DFT results

LiTi3O4 [Cmmm], at 20 GPa by MACE-MPA-0 (machine-learned potential) -> volume 8.5 Å³ per atom